First-principles data

1. pyrite-type GeN2, P at the N position, on 1 of 16 sublattice sites: LDA (remark: doubtful: it includes the strain energy of another functional's geometry) energy of substitution 3.04 eV
2. Mg3NiO4 (Pm-3m, cubic), Fe at the Ni position, on 1 of 8 sublattice sites: HSE06 calculated energy of the lowest unoccupied state relative to the highest occupied state 2.816 eV, net spin magnetisation per cell 2 μB, largest local spin magnetic moment μ_spin 3.579 μB
3. PtCu3 (Pm-3m), V substituting for Pt, 1 in 8: HSE12s (remark: doubtful) net spin magnetisation per cell 3.522 μB
4. Pd3Se4 (P-1, triclinic), S at the Se position (5-fold site), on 1 of 20 sublattice sites: r2SCAN electronic DOS in a window of about ±0.4 eV centered on the Fermi energy 0.466 states/eV per atom
5. HgZnSeTe (R3m, rhombohedral), Cu at the Hg position (next to 3 Se and 1 Te), on 1 of 8 sublattice sites: SOGGA calculated energy of the lowest unoccupied state relative to the highest occupied state 0.000 eV
6. Ta3NiS6 (P6322, hexagonal): OFR2 electronic DOS in a window of about ±0.4 eV centered on the Fermi energy 0.432 states/eV per atom, spin polarisation of the electronic states near the Fermi level 1.54 %, largest local spin magnetic moment μ_spin 0.972 μB
7. CoIn5 (I4/mcm, tetragonal): PBEsol electronic DOS in a window of about ±0.4 eV centered on the Fermi energy 0.525 states/eV per atom
8. Tl2HfCl4Br2 (C2/m, monoclinic): PBEsol bulk elastic modulus 13 GPa
9. Sc4C2SSe (P-6m2), P substituting for C, 1 in 8: HSE06 electronic DOS in a window of about ±0.4 eV centered on the Fermi energy 0.121 states/eV per atom
10. Zr3In2Al (P4/mmm, tetragonal), (110) facet, 8.7 Å thick: PBEsol electronic DOS in a window of about ±0.2 eV centered on the Fermi energy 0.998 states/eV per atom
11. Ba6Se3S2 (C2, monoclinic): r2SCAN mean S–neighbor distance (6 nearest neighbors) 3.234 Å, mean Se–neighbor distance (6 nearest neighbors) 3.301 Å
12. La2NiPdZn (Cm): OFR2 electronic DOS in a window of about ±0.4 eV centered on the Fermi energy 0.779 states/eV per atom
13. TaIrSi (Pnma, orthorhombic), (110) facet, 6.5 Å thick: r2SCAN work function 4.53 eV
14. Cs2OsCl5Br (I4mm, tetragonal), (100) facet, 3.6 Å thick: r2SCAN net magnetization 0.22 μB per atom
15. ScBiSb2Se6 (Cm, monoclinic), two-dimensional crystal, 1L nanosheet: HSE06+D3 calculated Eg^dir 1.909 eV, direction-averaged hole mass mh (harmonic mean) 0.903 m_0
16. Pt2Se3Te (P21/m, monoclinic), two-dimensional crystal, number of layers: 2: r2SCAN+D3(BJ) electronic DOS in a window of about ±0.2 eV centered on the Fermi energy 0.213 states/eV per atom
17. Zr2Sn, (100) slab, approximately 8 Å thick, with Ge on the outermost Sn sites: WC electronic DOS in a window of about ±0.2 eV centered on the Fermi energy 1.166 states/eV per atom
18. RhPtAl2 (Cmmm), neutral Pt vacancy, 32-atom cell: PBEsol electronic DOS in a window of about ±0.4 eV centered on the Fermi energy 0.318 states/eV per atom
19. SnS2 (I41/amd, tetragonal), Ir at the Sn position, on 1 of 8 sublattice sites: N12 (remark: doubtful) energy of substitution 0.23 eV
20. NaNiO2 (P21/c), (010) surface, 13.5 Å film: HSEsol (remark: doubtful: this k-mesh is coarse for a metal) conduction band minimum below the vacuum level 3.06 eV
21. CsKNH5 (Cm, monoclinic): r2SCAN cell volume per atom 18.1 Å3/atom
22. Ge3Te4 (C2/m, monoclinic), (010) facet, 9.9 Å thick: r2SCAN (remark: doubtful: the cells may differ in a second way, such as a distortion that only some of them made, so their differences needn't come from the stated change) work function 4.78 eV
23. Hg7STe6 (I-4m2, tetragonal), neutral Hg vacancy defect (site 1 of 4), supercell size: 28 atoms, reference: pure elements: r2SCAN+rVV10 (remark: doubtful: it includes the strain energy of another functional's geometry) energy of formation 1.82 eV
24. HfZrGe2O8 (Pm, monoclinic): PBE0 calculated largest eigenvalue gap in the neighborhood of the Fermi level 4.599 eV, calculated energy of the lowest unoccupied state relative to the highest occupied state 4.599 eV